Simulation summary

DFT (r2SCAN) gives Pt₃NiLa₄Si₄ (C2, monoclinic) a Ni–neighbour distance averaged over the 3 closest atoms of 2.323 Å and a Pt–neighbour distance averaged over the 3 closest atoms of 2.469 Å.